Calculated properties

compound	space group	case	functional	remark	result
cubic TiIrCoAl	#216	Fe_Ir, site fraction 1/8	r²SCAN	-	lattice constant a 5.965 Å; mean distance from the doped site to its 8 nearest neighbours 2.524 Å; change in volume per atom -1.299 %
zinc-blende beryllium sulfide	#216	Au_Be, site fraction 1/16	r²SCAN	-	lattice constant a 4.921 Å; mean distance from the doped site to its 4 nearest neighbours 2.393 Å; change in volume per atom 3.028 %
monoclinic Sc5TiAs6	#12	-	r²SCAN	-	lattice constant a 6.634 Å; lattice constant b 11.49 Å; lattice constant c 6.635 Å; density 5.032 g/cm³; mean distance to the nearest neighbour 2.673 Å; β of the conventional cell 109.5 °
monoclinic Ag7Al3	#6	Cd_Ag (site 3 of 7), site fraction 1/28	r²SCAN	-	lattice constant a 4.030 Å; lattice constant b 4.051 Å; lattice constant c 10.42 Å; mean distance from the doped site to its 12 nearest neighbours 2.913 Å; change in volume per atom 0.431 %
beta-magnesium molybdate	#12	In_Mo (site 1 of 2), site fraction 1/4	GGA-PBEsol	-	lattice constant a 10.94 Å; lattice constant b 8.918 Å; lattice constant c 7.107 Å; mean distance from the doped site to its 4 nearest neighbours 2.021 Å; change in volume per atom 1.696 %
monoclinic Au4Ag	#12	In_Au, site fraction 1/24	r²SCAN	-	lattice constant a 9.183 Å; lattice constant b 4.133 Å; lattice constant c 6.509 Å; mean distance from the doped site to its 12 nearest neighbours 2.929 Å; change in volume per atom 0.648 %
monoclinic Al3B3P4As2	#8	Cd_Al (site 1 of 3), site fraction 1/6	r²SCAN	-	lattice constant a 19.29 Å; lattice constant b 3.535 Å; lattice constant c 6.236 Å; mean distance from the doped site to its 4 nearest neighbours 2.488 Å; change in volume per atom 0.699 %
rock-salt SnSe	Fm-3m	Ru substituting for Sn, 1 in 16	r²SCAN	-	lattice constant a 6.011 Å; mean distance from the doped site to its 6 nearest neighbours 2.647 Å; change in volume per atom -0.547 %
orthorhombic Ti2VO6	#58	-	HSE	-	lattice constant a 4.670 Å; lattice constant b 4.942 Å; lattice constant c 8.356 Å; density 4.179 g/cm³; mean distance to the nearest neighbour 1.844 Å; shortest distance between two atoms 1.798 Å
In4S3Se3	Pm	-	rVV10	-	lattice constant a 9.871 Å; lattice constant b 3.967 Å; lattice constant c 13.65 Å
monoclinic SnGe5	#8	In_Sn, site fraction 1/6	r²SCAN	-	lattice constant a 7.093 Å; lattice constant b 12.31 Å; lattice constant c 6.759 Å; mean distance from the doped site to its 4 nearest neighbours 2.615 Å; change in volume per atom -0.256 %
trigonal LiRhSe2	#164	-	r²SCAN	-	lattice constant a 3.755 Å; lattice constant c 5.889 Å; density 6.185 g/cm³; mean distance to the nearest neighbour 2.571 Å; shortest distance between two atoms 2.516 Å
NaBa2O6At	Fm-3m	-	GGA-PBEsol	-	lattice constant a 8.458 Å; density 6.626 g/cm³; mean distance to the nearest neighbour 2.212 Å; mean distance from Ba to its 12 nearest neighbours 2.993 Å
cubic Ra2ScWO6	#225	Ta_W, site fraction 1/4	r²SCAN	-	lattice constant a 8.297 Å; mean distance from the doped site to its 6 nearest neighbours 2.014 Å; change in volume per atom 0.464 %
triclinic Hf5ZrTi2N4	#1	F_N (next to 3 Hf, 2 Ti and 1 Zr), site fraction 1/12	r²SCAN	doubtful: the cell may not be fully relaxed	lattice constant a 5.283 Å; lattice constant b 6.147 Å; lattice constant c 6.148 Å
cubic Ti6Ga2C	#225	-	GGA-PBEsol	-	lattice constant a 8.102 Å
NbPd5	C2/m	Pt substituting for Pd (site 2 of 3), 5% Pt	r²SCAN	-	lattice constant a 4.825 Å; lattice constant b 8.367 Å; lattice constant c 4.788 Å; mean distance from the doped site to its 12 nearest neighbours 2.782 Å; change in volume per atom 0.155 %
tetragonal MgCd2HgTe4	#121	Ga_Hg, site fraction 1/4	r²SCAN	-	lattice constant a 6.562 Å; lattice constant c 12.99 Å; mean distance from the doped site to its 4 nearest neighbours 2.797 Å; change in volume per atom -0.043 %
orthorhombic Ba2Ga3Sn	#25	-	r²SCAN	-	lattice constant a 4.504 Å; lattice constant b 5.174 Å; lattice constant c 7.822 Å
YTl2BiS4	P2/m	-	r²SCAN	-	lattice constant a 7.077 Å; lattice constant b 4.064 Å; lattice constant c 7.815 Å
rhombohedral Ta6Nb	#148	-	r²SCAN	-	lattice constant a 12.36 Å; lattice constant c 2.864 Å; density 15.49 g/cm³; mean distance to the nearest neighbour 2.847 Å; mean distance from Ta to its 8 nearest neighbours 2.863 Å
trigonal TaSn2PtSe8	#156	Ga_Sn (site 2 of 2), doped with 12.5% gallium	r²SCAN+rVV10	-	lattice constant a 3.700 Å; lattice constant c 24.15 Å; mean distance from the doped site to its 6 nearest neighbours 2.601 Å; change in volume per atom -1.229 %
trigonal HfTi9Ge6	#149	-	r²SCAN	-	lattice constant a 7.594 Å; lattice constant c 5.266 Å
La2AgCu4Ge3	P-4m2	Ga substituting for Ge (4-fold site), 1 in 12	r²SCAN	-	lattice constant a 4.291 Å; lattice constant c 9.998 Å; mean distance from the doped site to its 4 nearest neighbours 2.558 Å; change in volume per atom 0.080 %
CaV2O6	C2/c	W substituting for V, 1 in 8	HSE	-	lattice constant a 10.68 Å; lattice constant b 9.913 Å; lattice constant c 5.926 Å; mean distance from the doped site to its 4 nearest neighbours 1.771 Å; change in volume per atom 1.488 %
Pb7SnS6Se2	P2/m	-	r²SCAN	-	lattice constant a 7.358 Å; lattice constant b 4.249 Å; lattice constant c 14.09 Å
Cs2AuMnBr6	I4/mmm	-	HSE	-	lattice constant a 8.072 Å; lattice constant c 11.00 Å; density 4.621 g/cm³; mean distance to the nearest neighbour 2.749 Å; shortest distance between two atoms 2.435 Å
perovskite calcium titanate	#62	Ce_Ca, site fraction 1/8	GGA-PBEsol	-	lattice constant a 5.452 Å; lattice constant b 7.621 Å; lattice constant c 5.350 Å; mean distance from the doped site to its 8 nearest neighbours 2.470 Å; change in volume per atom 0.928 %
stannite-type Cu2HgSiTe4	-	Bi_Hg, site fraction 1/5	r²SCAN	-	lattice constant a 6.243 Å; lattice constant c 11.67 Å; mean distance from the doped site to its 4 nearest neighbours 3.041 Å; change in volume per atom 1.528 %
monoclinic Au4In5Sn3	#8	Cd_In (site 3 of 5), site fraction 1/15	r²SCAN	-	lattice constant a 8.089 Å; lattice constant b 4.686 Å; lattice constant c 15.54 Å; mean distance from the doped site to its 4 nearest neighbours 2.886 Å; change in volume per atom -0.335 %
tetragonal ScSbTe	#139	-	r²SCAN	-	lattice constant a 4.150 Å; lattice constant c 17.95 Å; density 6.324 g/cm³; mean distance to the nearest neighbour 3.006 Å; shortest distance between two atoms 2.934 Å
tetragonal Fe4Al3Si	#123	Pb_Al (14-fold site), site fraction 1/12	GGA-PBEsol	-	lattice constant a 2.825 Å; lattice constant c 11.45 Å; mean distance from the doped site to its 14 nearest neighbours 2.696 Å; change in volume per atom 2.598 %